Calculated properties

SrPdGe [P213]; r²SCAN; density of states at the Fermi level: 0.21 per eV per atom
La6SbAs2S3 [C2/m]; r²SCAN+rVV10; density of states at the Fermi level: 0.39 per eV per atom
V12Sn3As [Pmmm]; r²SCAN; density of states at the Fermi level: 0.90 per eV per atom
Sn2Zn2Ni3 [R3m]; r²SCAN; density of states at the Fermi level: 0.47 per eV per atom
AlAg3Ba3 [C2/m]; r²SCAN; density of states at the Fermi level: 0.66 per eV per atom
Zn20Ru2Dy [Fd-3m]; r²SCAN; density of states at the Fermi level: 0.30 per eV per atom
Hf3Fe4As4 [Pm]; r²SCAN; density of states at the Fermi level: 0.27 per eV per atom
Sc2TaPd9 [P4/mmm]; r²SCAN; density of states at the Fermi level: 0.15 per eV per atom
BiAuZr6 [I4/mmm]; r²SCAN; density of states at the Fermi level: 1.09 per eV per atom
Rh4Ni5Fe [C2/m]; r²SCAN; density of states at the Fermi level: 0.87 per eV per atom
Pu2ThNa3Se6 [C2/m]; r²SCAN+rVV10; density of states at the Fermi level: 0.69 per eV per atom
SnIn2PdSr [I4mm]; r²SCAN; density of states at the Fermi level: 0.35 per eV per atom